Calculated properties

crystal; symmetry; theory; reflectance at 589 nm [%]; refractive index at 589 nm; extinction coefficient at 589 nm; refractive index at 193 nm; extinction coefficient at 193 nm
hexagonal WC; P-6m2; BEEF-vdW; 45.96; 4.836; 1.317; 2.899; 2.052